Within HSE03, ordered Cd0.75Zn0.25S in P3m1, #156 is found to have a computed widest DOS gap near the Fermi level E_F of 2.075 eV and a computed highest occupied to lowest unoccupied eigenvalue gap of 2.075 eV.

A beryllium atom occupying a magnesium lattice site (Be(Mg)) in rock-salt magnesium selenide in Fm-3m, #225 (1 in 27) was studied in r2SCAN, where its computed widest DOS gap near the Fermi level E_F equals 2.405 eV and its computed highest occupied to lowest unoccupied eigenvalue gap equals 2.405 eV. Measurements on undoped MgSe (zinc blende, F-43m) find a band gap of 4.05 eV (300 K).

The neutral aluminum vacancy (V(Al)) (site 2 of 2) in Sc4Al3N7 in C2/m, #12 (42-atom cell) was studied in MS-B86bl (remark: doubtful: the moment doesn't fit the electron count, so bands are partly filled on this k-mesh), where its computed widest DOS gap near the Fermi level E_F equals 1.136 eV and its computed highest occupied to lowest unoccupied eigenvalue gap equals 0.000 eV.

Within PBEsol, a barium atom occupying an actinium lattice site (Ba(Ac)) in AcZnPO in R-3m, #166 (1 in 8) is found to have a computed widest DOS gap near the Fermi level E_F of 0.888 eV and a computed highest occupied to lowest unoccupied eigenvalue gap of 0.000 eV.

Within BLYP, Si substituting for Sb in Al4Sb3P in P-43m (1 in 24) is found to have a computed widest DOS gap near the Fermi level E_F of 0.888 eV and a computed highest occupied to lowest unoccupied eigenvalue gap of 0.000 eV.

Within CAM-B3LYP, ScAl2N3 in I-4m2, #119 is found to have a computed widest DOS gap near the Fermi level E_F of 6.788 eV and a computed highest occupied to lowest unoccupied eigenvalue gap of 6.788 eV.

Within HSE06, ordered Cd0.875Zn0.125S0.625Se0.375 in P3m1, #156 is found to have a computed widest DOS gap near the Fermi level E_F of 1.659 eV and a computed highest occupied to lowest unoccupied eigenvalue gap of 1.659 eV.

A nitrogen atom occupying an oxygen lattice site (N(O)) (site 2 of 3) in UCd2O5 in C2/c, #15 (1 in 20) was studied in HSE06 (remark: doubtful), where its computed widest DOS gap near the Fermi level E_F equals 2.070 eV.

Mg2NiO4 in Imma, #74 was studied in evGW0@r²SCAN, where its computed widest DOS gap near the Fermi level E_F equals 2.761 eV and its computed highest occupied to lowest unoccupied eigenvalue gap equals 2.761 eV.

A rhenium atom occupying a molybdenum lattice site (Re(Mo)) in ordered W0.5Mo0.5S1.5Se0.5 in P-1, #2 (1 in 4) was studied in HSE06+D3(BJ), where its computed widest DOS gap near the Fermi level E_F equals 0.582 eV and its computed highest occupied to lowest unoccupied eigenvalue gap equals 0.000 eV.

SnPt2S2Se4 in Cm was studied in HSEsol, where its computed widest DOS gap near the Fermi level E_F equals 1.039 eV and its computed highest occupied to lowest unoccupied eigenvalue gap equals 1.039 eV.

Within DD-r²SCANH, Cd3STe2 in P3m1, #156 is found to have a computed widest DOS gap near the Fermi level E_F of 1.288 eV and a computed highest occupied to lowest unoccupied eigenvalue gap of 1.288 eV.

Within PBEsol, the neutral sulfur vacancy (V(S)) in LiLuS2 in R-3m, #166 (28-atom cell) is found to have a computed widest DOS gap near the Fermi level E_F of 1.716 eV and a computed highest occupied to lowest unoccupied eigenvalue gap of 0.053 eV.

An iodine atom occupying a tellurium lattice site (I(Te)) (next to 1 Al and 2 In) in AgIn4AlTe8 in P-42m, #111 (6.25% I) was studied in HSE06, where its computed widest DOS gap near the Fermi level E_F equals 0.961 eV and its computed highest occupied to lowest unoccupied eigenvalue gap equals 0.000 eV.

A neutral rhenium antisite on the lithium site (Re(Li)) in LiCa2ReO6 in C2/m, #12 (40-atom cell) was studied in HSE06, where its computed widest DOS gap near the Fermi level E_F equals 2.071 eV and its computed highest occupied to lowest unoccupied eigenvalue gap equals 0.218 eV.

Within HISS, N substituting for O (site 3 of 4) in SnGe3O8 in P2/m (1 in 32) is found to have a computed widest DOS gap near the Fermi level E_F of 4.571 eV, a computed highest occupied to lowest unoccupied eigenvalue gap of 4.571 eV, a cell spin magnetic moment of 1 μ_B and a maximum local spin moment of 0.759 μ_B.